Task: estimate the DD-PBE0 on HSE06 geometries result for Ta in an interstitial position (Ta_i) in β-Si3N4 (charge state +1, total spin 1, approximate point group S6).
Answer: combined contribution of all nitrogen atoms to the net spin magnetisation 0.37 electrons, combined contribution of all silicon atoms to the net spin magnetisation 0.15 electrons and combined contribution of all tantalum atoms to the net spin magnetisation 1.48 electrons